Simulation summary

| formula | space group | system | theory | remark | surface formation energy [J/m2] | measured |
|---|---|---|---|---|---|---|
| 4H-Ag | P6_3/mmc | (0001) slab, 4.8 Å thick film | MEAM (force field) | - | 0.82 | Ag (Fm-3m): mean surface energy = 1.1 J/m² (at the melting point) |
| wurtzite CdTe | P63mc | (10-10) surface, 12.1 Å film | AM05 | doubtful: it includes the strain energy of another functional's geometry | 0.20 | - |
| β-HgS | - | (110) slab, 8.3 Å thick film | r2SCAN+rVV10 | doubtful: it includes the strain energy of another functional's geometry | 0.32 | - |
| wurtzite CdS | - | (10-10) slab, 18.1 Å thick film | PBE | - | 0.33 | - |
| monoclinic PdRuGe2 | P2_1 | (100) slab, 4.8 Å thick film | r²SCAN | doubtful: it includes the strain energy of another functional's geometry | 0.96 | - |
| monoclinic ordered NbAs1.5P0.5 | Cm | (010) slab, 5.0 Å thick film | optB86b-vdW | doubtful: it includes the strain energy of another functional's geometry | 1.88 | - |
| pyrite-type MgTe2 | Pa-3 | (111) slab, 12.3 Å thick film | PBE | - | 0.64 | - |
| scheelite-type ZrGeO4 | - | (001) slab, 10.7 Å thick film | PBE | - | 0.85 | - |
| orthorhombic CSi3 | Fmm2 | (100) slab, 5.1 Å thick film | Tersoff (force field) | - | 1.64 | - |
| TiSiC2 | P3m1 | (11-20) surface, 6.5 Å film | PBE | doubtful: it includes the strain energy of another functional's geometry | 1.95 | - |
| orthorhombic InNi2Sb | Pmn2_1 | (100) slab, 7.6 Å thick film | SevenNet-0 (machine-learned potential) | - | 0.81 | - |
| α-InCuSe2 | - | (110) slab, 6.2 Å thick film | PBE+D3(BJ)+U | doubtful: it includes the strain energy of another functional's geometry | 0.55 | - |
| cubic AlSb | - | (110) slab, 17.6 Å thick film | LDA | - | 0.72 | - |
| FeB | Cmcm | (001) surface, 10.3 Å film | r²SCAN | doubtful: it includes the strain energy of another functional's geometry | 3.15 | - |
| L12 Cu3Pt | - | (111) slab, 4.3 Å thick film | PBEsol | doubtful: it includes the strain energy of another functional's geometry | 1.76 | - |
| Ca2Zn2S3Se | P3m1 | (11-20) surface, 10.4 Å film | LDA | doubtful: it includes the strain energy of another functional's geometry | 0.45 | - |
| trigonal SnPb2Se3 | P-3m1 | (11-20) slab, 4.3 Å thick film | MACE-MPA-0 (machine-learned potential) | - | 0.15 | - |
| orthorhombic NiPdSi2 | Pmm2 | (110) slab, 6.8 Å thick film | LDA | doubtful: it includes the strain energy of another functional's geometry | 1.16 | - |
| monoclinic ordered Zr0.5Ti0.5O2 | C2/m | (100) slab, 10.1 Å thick film | PBEsol | - | 1.18 | - |
| rhombohedral La2SbBi | R-3m | (11-20) slab, 6.9 Å thick film | PET-OMat-S (machine-learned potential) | - | 0.88 | - |
| brookite TiO2 | Pbca | (010) slab, 9.2 Å thick film | PBEsol | - | 1.02 | TiO2 (brookite, Pbca): mean surface energy = 1 J/m² (calorimetry) |
| orthorhombic ordered Hf0.2Ti0.8N | Immm | (001) slab, 22.9 Å thick film | PBEsol | doubtful: it includes the strain energy of another functional's geometry | 2.90 | - |
| monoclinic Ga2S3 | - | (010) slab, 6.3 Å thick film | LDA | - | 0.58 | - |
| orthorhombic Al2Ti | Cmmm | (010) slab, 6.1 Å thick film | r²SCAN | doubtful: it includes the strain energy of another functional's geometry | 1.71 | - |